r2SCAN+rVV10 gives a hexagonal Tb(0001)/cubic Pr2O3(110) junction, coincidence cell 2 (remark: this method failed a lab check: work of separation) a work of separation per unit area of 1.77 J/m^2.